Calculated properties

CsNa2SbO4 (I-42m) was studied in SevenNet-0+D3(BJ) (machine-learned potential), where its G_H equals 17.26 GPa, its Hill-averaged Young's modulus equals 44.83 GPa, its elastic stiffness constant C11 equals 73.86 GPa, its elastic stiffness constant C12 equals 29.74 GPa, its elastic stiffness constant C13 equals 24.20 GPa and its elastic stiffness constant C33 equals 43.72 GPa.

ordered PbS0.5Se0.5 (R-3m) was studied in DFT (r2SCAN), where its G_H equals 30.75 GPa, its Hill-averaged Young's modulus equals 77.71 GPa, its elastic stiffness constant C11 equals 93.69 GPa, its elastic stiffness constant C12 equals 29.18 GPa and its elastic stiffness constant C13 equals 41.81 GPa.

Within SevenNet-0 (machine-learned potential), Al4PAsSb2 (Amm2) is found to have a G_H of 22.58 GPa, a Hill-averaged Young's modulus of 60.35 GPa, a frequency of the highest optical mode at Γ in the computed cell of 350.6 cm-1, an isotropic Poisson ratio (VRH) of 0.336, a calculated Vickers hardness (empirical relation) of 3.410 GPa and a longitudinal sound velocity v_l (polycrystalline) of 4.969 km s⁻¹.

CaGaAlS4 (Cmcm) was studied in PET-OMat-S (machine-learned potential), where its G_H equals 13.30 GPa, its Hill-averaged Young's modulus equals 36.87 GPa, its isotropic Poisson ratio (VRH) equals 0.386, its longitudinal sound velocity v_l (polycrystalline) equals 5.155 km s⁻¹, its transverse acoustic velocity v_T in polycrystalline form equals 2.220 km s⁻¹ and its Θ_D (elastic) equals 261.4 K.

HfAuIn (F-43m) was studied in PET-MAD-S 1.6 (machine-learned potential), where its G_H equals 40.68 GPa, its Hill-averaged Young's modulus equals 109.4 GPa, its elastic stiffness constant C11 equals 156.9 GPa, its elastic stiffness constant C12 equals 98.11 GPa, its elastic stiffness constant C44 equals 50.53 GPa and its isotropic Poisson ratio (VRH) equals 0.345.

Within BEEF-vdW, CsCaAs (P4/nmm) is found to have a G_H of 10.30 GPa, a Hill-averaged Young's modulus of 25.99 GPa, an elastic stiffness constant C11 of 40.81 GPa, an elastic stiffness constant C12 of 6.04 GPa and an elastic stiffness constant C13 of 11.48 GPa.

Within PET-MAD-S 1.6 (machine-learned potential), Zn6Te5Se (Cm) is found to have a G_H of 24.40 GPa, a Hill-averaged Young's modulus of 62.71 GPa, a frequency of the highest optical mode at Γ in the computed cell of 206.4 cm-1, an isotropic Poisson ratio (VRH) of 0.285, a longitudinal sound velocity v_l (polycrystalline) of 3.813 km s⁻¹ and a transverse acoustic velocity v_T in polycrystalline form of 2.091 km s⁻¹.

Within PET-OMAD-S (machine-learned potential), Cs2Cd2SSe2 (C2/m) is found to have a G_H of 9.84 GPa, a Hill-averaged Young's modulus of 25.49 GPa, an isotropic Poisson ratio (VRH) of 0.295, a longitudinal sound velocity v_l (polycrystalline) of 2.610 km s⁻¹, a transverse acoustic velocity v_T in polycrystalline form of 1.408 km s⁻¹ and a Θ_D (elastic) of 146.6 K.

Within PET-OMAD-S+D3(BJ) (machine-learned potential), LaCl2I (R-3m) is found to have a G_H of 16.97 GPa, a Hill-averaged Young's modulus of 45.31 GPa, an elastic stiffness constant C11 of 80.26 GPa, an elastic stiffness constant C12 of 59.00 GPa, an elastic stiffness constant C13 of 18.86 GPa and an elastic stiffness constant C33 of 70.13 GPa.

Within PET-OMAD-S (machine-learned potential), B3P2Sb (Imm2) is found to have a G_H of 104.0 GPa, a Hill-averaged Young's modulus of 248.9 GPa, an isotropic Poisson ratio (VRH) of 0.197, a calculated Vickers hardness (empirical relation) of 15.71 GPa, a longitudinal sound velocity v_l (polycrystalline) of 7.832 km s⁻¹ and a transverse acoustic velocity v_T in polycrystalline form of 4.813 km s⁻¹.

Tl2PdO2 (Cmc21) was studied in DFT (PBEsol), where its G_H equals 11.57 GPa, its Hill-averaged Young's modulus equals 30.65 GPa, its isotropic Poisson ratio (VRH) equals 0.324, its longitudinal sound velocity v_l (polycrystalline) equals 2.148 km s⁻¹, its transverse acoustic velocity v_T in polycrystalline form equals 1.095 km s⁻¹ and its Θ_D (elastic) equals 137.3 K.

Pb4SnSe3Te2 (R3m) was studied in GFN1-xTB (tight binding), where its G_H equals 48.69 GPa, its Hill-averaged Young's modulus equals 125.2 GPa, its elastic stiffness constant C11 equals 165.3 GPa, its elastic stiffness constant C12 equals 42.25 GPa, its elastic stiffness constant C13 equals 85.91 GPa and its elastic stiffness constant C33 equals 117.6 GPa.

Within PET-OMat-S (machine-learned potential), Ni4ZnAs3 (P-6m2) is found to have a G_H of 34.72 GPa, a Hill-averaged Young's modulus of 95.47 GPa, an elastic stiffness constant C11 of 154.7 GPa, an elastic stiffness constant C12 of 120.7 GPa, an elastic stiffness constant C13 of 99.42 GPa and an elastic stiffness constant C33 of 199.2 GPa.

Within DFT (LDA), CdSnCl6 (R-3) is found to have a G_H of 18.05 GPa, a Hill-averaged Young's modulus of 46.89 GPa, an elastic stiffness constant C11 of 60.19 GPa, an elastic stiffness constant C12 of 25.03 GPa and an elastic stiffness constant C13 of 28.60 GPa.

Within SevenNet-l3i5 (machine-learned potential), TaRhPt2 (P4/mmm) is found to have a G_H of 69.36 GPa, a Hill-averaged Young's modulus of 191.9 GPa, an elastic stiffness constant C11 of 354.9 GPa, an elastic stiffness constant C12 of 241.0 GPa, an elastic stiffness constant C13 of 225.2 GPa and an elastic stiffness constant C33 of 378.9 GPa.

CaMgSb (I4/mmm) was studied in PET-OMAD-S (machine-learned potential), where its G_H equals 30.29 GPa, its Hill-averaged Young's modulus equals 73.92 GPa, its elastic stiffness constant C11 equals 80.73 GPa, its elastic stiffness constant C12 equals 36.69 GPa, its elastic stiffness constant C13 equals 16.15 GPa and its elastic stiffness constant C33 equals 96.79 GPa.